First-principles data

HSE run on TiO2 glass, lead-for-titanium substitution (remark: this method failed its lab check; a learned potential made the glass) finished: σ of ε(+1/0) − E_VBM over sites = 0.31 eV, σ of ε(0/-1) − E_VBM over sites = 0.20 eV, σ of ε(-1/-2) − E_VBM over sites = 0.34 eV, σ of ε(0/-2) − E_VBM over sites = 0.14 eV
r²SCAN run on amorphous W51B36Zr13 (remark: a learned potential made the glass; not converged) finished: Seebeck coefficient at room temperature = 2.3 μV K⁻¹
HSE run on hydrogenated amorphous silicon, with 10% H, hydrogen monovacancy, site-averaged, electron reservoir at the VBM and atomic reservoir of H2 molecules (remark: this method failed its lab check in oxides; a learned potential made the glass) finished: E_f (q = +1) = -0.20 eV, E_f (q = 0) = 0.33 eV, E_f (q = -1) = 1.06 eV
r²SCAN run on Si–Ge–Na–O glass (24.1 at.% Si, 6.5 at.% Ge, 5.4 at.% Na and 64 at.% O) (remark: a learned potential made the glass) finished: ε(0) = 5.157
r²SCAN+rVV10 run on Zr–Si–Hf–O glass (13.7 at.% Zr, 11 at.% Si, 8.7 at.% Hf and 66.7 at.% O) (remark: a learned potential made the glass) finished: mass density = 5.31 g cm⁻³
r²SCAN+rVV10 run on amorphous Si50Li25Sr25 oxide (remark: a learned potential made the glass; this method failed its lab check; its conductivities tend to be low) finished: diffuson thermal conductivity (Allen-Feldman) at room temperature = 0.695 W/(m·K), thermal diffusivity coefficient at room temperature = 0.337 mm²/s
r²SCAN+rVV10 run on amorphous Hf70Al30 oxynitride with 32% N (remark: a learned potential made the glass; this method failed its lab check; its conductivities tend to be low) finished: thermal conductivity at 100 K from Allen-Feldman theory = 0.371 W/(m·K), thermal conductivity at 150 K from Allen-Feldman theory = 0.522 W/(m·K), thermal conductivity at 200 K from Allen-Feldman theory = 0.645 W/(m·K), thermal conductivity at 250 K from Allen-Feldman theory = 0.738 W/(m·K), thermal conductivity at 400 K from Allen-Feldman theory = 0.897 W/(m·K), thermal conductivity at 500 K from Allen-Feldman theory = 0.948 W/(m·K)
r²SCAN+rVV10 run on Hf–Ti–Zr–O glass (11.7 at.% Hf, 11.7 at.% Ti, 10 at.% Zr and 66.7 at.% O) (remark: a learned potential made the glass) finished: dielectric constant (electronic part) = 4.71, static permittivity εs = 22.0
r²SCAN run on amorphous Ta77Si23 (remark: a learned potential made the glass; this method failed its lab check) finished: sum of electronic and vibrational thermal conductivities at room temperature = 4.47 W/(m·K), electronic contribution to the thermal conductivity at room temperature = 4.01 W/(m·K), κL(300 K) = 0.46 W/(m·K)
r²SCAN run on La2O3 glass, iridium-for-lanthanum substitution, mean value for the sites sampled (remark: the same calculation in HSE06 failed its lab check; a learned potential made the glass) finished: double donor level (1+/2+) above Ev = 1.28 eV, donor level (0/1+) above Ev = 1.41 eV, acceptor level (1−/0) above Ev = 1.78 eV, double acceptor level (2−/1−) above Ev = 2.52 eV, transition level (0/2+) above Ev = 1.34 eV
r²SCAN+rVV10 run on amorphous Zn50In31W19 oxide (remark: a learned potential made the glass) finished: constant-volume specific heat (harmonic approximation, 500 K) = 0.446 J g⁻¹ K⁻¹, constant-volume specific heat (harmonic approximation, 600 K) = 0.459 J g⁻¹ K⁻¹
r²SCAN+rVV10 run on Zr–Ti–O glass (29 at.% Zr, 4.3 at.% Ti and 66.7 at.% O) (remark: a learned potential made the glass) finished: mass density = 5.375 g cm⁻³, elastic modulus (E) = 143.245 GPa, mean cationic coordination number ⟨CN⟩ = 6.530, average distance between bonded atoms = 2.117 Å, energy of formation from the elements = -3.613 eV atom⁻¹
r²SCAN run on W3Si2 glass (remark: a learned potential made the glass) finished: constant-volume specific heat (harmonic approximation, 500 K) = 0.197 J g⁻¹ K⁻¹, constant-volume specific heat (harmonic approximation, 600 K) = 0.199 J g⁻¹ K⁻¹
r²SCAN+rVV10 run on Ti–Ba–Nb–O glass (13.4 at.% Ti, 10.9 at.% Ba, 10.9 at.% Nb and 64.9 at.% O) (remark: a learned potential made the glass; this method failed its lab check; its conductivities tend to be low) finished: thermal conductivity at 100 K from Allen-Feldman theory = 0.327 W/(m·K), thermal conductivity at 150 K from Allen-Feldman theory = 0.431 W/(m·K), thermal conductivity at 200 K from Allen-Feldman theory = 0.506 W/(m·K), thermal conductivity at 250 K from Allen-Feldman theory = 0.561 W/(m·K), thermal conductivity at 400 K from Allen-Feldman theory = 0.655 W/(m·K), thermal conductivity at 500 K from Allen-Feldman theory = 0.685 W/(m·K)
r²SCAN+rVV10 run on Bi–Pb–Zn–O glass (27.2 at.% Bi, 10.4 at.% Pb, 5.6 at.% Zn and 56.8 at.% O) (remark: a learned potential made the glass; the cells have voids; this method failed its lab check; its conductivities tend to be low) finished: diffuson thermal conductivity (Allen-Feldman) at room temperature = 0.388 W/(m·K), thermal diffusivity coefficient at room temperature = 0.207 mm²/s
r²SCAN+rVV10 run on SiC:H glass (49 at.% Si, 40 at.% C and 11 at.% H, ρ = 2.428 g/cm³) (remark: a learned potential made the glass) finished: constant-volume specific heat (harmonic approximation, 100 K) = 0.185 J g⁻¹ K⁻¹, constant-volume specific heat (harmonic approximation, 150 K) = 0.363 J g⁻¹ K⁻¹, constant-volume specific heat (harmonic approximation, 200 K) = 0.529 J g⁻¹ K⁻¹, constant-volume specific heat (harmonic approximation, 250 K) = 0.671 J g⁻¹ K⁻¹, constant-volume specific heat (harmonic approximation, 300 K) = 0.786 J g⁻¹ K⁻¹, constant-volume specific heat (harmonic approximation, 400 K) = 0.949 J g⁻¹ K⁻¹